Computed values

When the reaction MoOCl4 → MoOCl3* + Cl* on OH-terminated monoclinic HfO2(-111) (2.3 terminal and 2.3 bridging OH nm⁻²) (1.31 nm² of surface per supercell) is calculated with HSE06-D3(BJ)//r2SCAN+rVV10 (remark: not checked against measurements; other bonds change too), the reaction energy (from the separated reactants to the adsorbed products) is -2.97 eV.
We ran transition-state theory on r2SCAN+rVV10 on the reaction SiH2(NEt2)2 → SiH(NEt2)2* + H* (SiH2(NEt2)2 = bis(diethylamino)silane) at a full inhibitor layer of butanethiol (bound by BuSH → C4H9S* + ½ H2; 6.1 per nm²) on bare Cu(111) (1.48 nm² cell, gas at 10 Pa) (remark: not checked against measurements; a surface atom is drawn up, over an unknown barrier; from a constrained structure, not a true saddle; its electronic state is in doubt; with estimated vibrations) and found that its log10 of the prefactor of the reaction from the adsorbed state in s⁻¹ (250 °C) is 12.2 and its log10 of the rate constant of the reaction from the adsorbed state in s⁻¹ (250 °C) is -23.8.
When the reaction C8H10N* + H2 → PhNMe2 + H* at a full inhibitor layer of N,N-dimethylaniline (bound by PhNMe2 → C8H10N* + ½ H2; 2.0 per nm²) on clean Mo(110) surface (A = 1.54 nm², P = 10 Pa) is calculated with transition-state theory on optB88-vdW//r2SCAN+rVV10 (remark: r2SCAN+rVV10 missed its lab check on layers' densities and losses; the loss may only thin the layer), the log10 of the net rate per site in s⁻¹, ignoring competing reactions (150 °C) is -18.2, the log10 of the net rate per site in s⁻¹, ignoring competing reactions (250 °C) is -10.9, the log10 of the net rate per site in s⁻¹, ignoring competing reactions (350 °C) is -7.1 and the log10 of the net rate per site in s⁻¹, ignoring competing reactions (450 °C) is -4.9.
When the reaction Hf(MeCp)2Me2 → Hf(MeCp)Me2* + MeCp* (Hf(MeCp)2Me2 = dimethylbis(methylcyclopentadienyl)hafnium) at a full inhibitor layer of aniline (bound by aniline → C6H6N* + ½ H2; 2.7 per nm²) on clean W(110) surface (1.48 nm² of surface per supercell) is calculated with optB88-vdW//r2SCAN+rVV10 (remark: not checked against measurements; from a constrained structure, not a true saddle; the inhibitors move aside, over an unknown barrier), the transition-state energy (relative to the separated reactants) is 5.24 eV and the activation barrier (from the adsorbed state) is 6.27 eV.
We ran transition-state theory on optB88-vdW//r2SCAN+rVV10 on H2 adsorbed on Cu2O(100) with 5.6 bridging OH per nm² (a model of copper's native oxide), carrying the product of O-H* + RuCpEt(CO)2 → O-RuEt(CO)2* + CpH (A = 1.43 nm², P = 10 Pa) (remark: not checked against measurements; the precursor's own reaction is doubtful) and found that its log10 of the equilibrium fractional coverage by the intact molecule, ignoring reactions (250 °C) is -7.6.
When the reaction O-H* + RuCpEt(CO)2 → O-Ru(C5H5)(CO)2* + C2H6 (RuCpEt(CO)2 = dicarbonyl(cyclopentadienyl)(ethyl)ruthenium) at a full inhibitor layer of bis(dimethylamino)dimethylsilane (bound by SiMe2(NMe2)2 + H* → SiC4H12N* + C2H7N; 2.1 per nm²), less one molecule per cell, on amorphous SiO2 with 4.1 OH per nm² (1.45 nm² cell, gas at 10 Pa) is calculated with transition-state theory on HSE06-D3(BJ)//r2SCAN+rVV10 (remark: not checked against measurements; one patch of a glass that a learned potential made; the reference layer relaxed to a lower form; the slab has a lower form; with estimated vibrations), the log10 of the net rate per site in s⁻¹, ignoring competing reactions (150 °C) is -14.3, the log10 of the net rate per site in s⁻¹, ignoring competing reactions (250 °C) is -11.8 and the log10 of the net rate per site in s⁻¹, ignoring competing reactions (350 °C) is -10.1.
We ran r2SCAN+rVV10 on bis(ethylcyclopentadienyl)ruthenium adsorbed on a full inhibitor layer of phenol (bound by phenol → C6H5O* + H*; 1.7 per nm²), less one molecule per cell, on amorphous Si3N4 with surface densities of 4.3 NH2 and 4.3 NH per nm² (1.16 nm² of surface per supercell) (remark: one patch of a glass that a learned potential made; the slab has a lower form) and found that its shortest distance from the molecule's C to the surface's H is 2.27 Å, its height of the precursor's Ru above the undisturbed layer's top heavy atom is -1.5 Å and its net Bader charge of the adsorbed molecule is -0.01 e.
When tricarbonyl(trimethylenemethane)ruthenium adsorbed on a full inhibitor layer of butylphosphonic acid (bound by BuPO3H2 + OH* → PC4H10O3* + H2O; 3.4 per nm²) on amorphous MoO3 with 4.1 OH per nm² (a model of molybdenum's native oxide) (1.46 nm² cell) is calculated with optB88-vdW//r2SCAN+rVV10 (remark: not checked against measurements; one patch of a glass that a learned potential made), the molecular adsorption energy (negative if bound) is -0.72 eV.
When the reaction [C6H6N]* + Hf(MeCp)2Me2 → Me* + [C6H6N]Hf(MeCp)2Me* (Hf(MeCp)2Me2 = dimethylbis(methylcyclopentadienyl)hafnium) at a full inhibitor layer of aniline (bound by aniline → C6H6N* + ½ H2; 1.9 per nm²), less one molecule per cell, on clean Ru(0001) surface (1.57 nm² of surface per supercell) is calculated with rev-vdW-DF2//r2SCAN+rVV10 (remark: not checked against measurements; from a constrained structure, not a true saddle; the true top may be higher), the transition-state energy (relative to the separated reactants) is -0.89 eV.
We ran transition-state theory on optB88-vdW//r2SCAN+rVV10 on MoO2Cl2 adsorbed on a full inhibitor layer of octylphosphonic acid (bound by OctPO3H2 → PC8H18O3* + ½ H2; 5.0 per nm²) on clean (100) surface of TiN (A = 1.78 nm², P = 10 Pa) (remark: not checked against measurements; with estimated vibrations) and found that its log10 of the equilibrium fractional coverage by the intact molecule, ignoring reactions (400 °C) is -9.5.
When trimethylindium adsorbed on a full inhibitor layer of aniline (bound by aniline + OH* → C6H6N* + H2O; 4.5 per nm²) on amorphous Al2O3 with 7.2 OH per nm² (1.11 nm² cell) is calculated with HSE06-D3(BJ)//r2SCAN+rVV10 (remark: not checked against measurements; one patch of a glass that a learned potential made; the slab has a lower form), the molecular adsorption energy (negative if bound) is -0.53 eV.
When the reaction Hf(NMe2)4 → C8H23HfN4* + H* (by C-H scission; Hf(NMe2)4 = tetrakis(dimethylamido)hafnium) at a full inhibitor layer of butanethiol (bound by BuSH → C4H9S* + ½ H2; 7.0 per nm²) on clean Rh(111) surface (A = 0.99 nm², P = 10 Pa) is calculated with transition-state theory on r2SCAN+rVV10 (remark: not checked against measurements; a surface atom is drawn up, over an unknown barrier; from a constrained structure, not a true saddle; r2SCAN+rVV10's magnetism here may be an artefact; the final products' energy is unknown; with estimated vibrations), the log10 of the net rate per site in s⁻¹, ignoring competing reactions (150 °C) is -87.3, the log10 of the net rate per site in s⁻¹, ignoring competing reactions (250 °C) is -71.9 and the log10 of the net rate per site in s⁻¹, ignoring competing reactions (350 °C) is -61.4.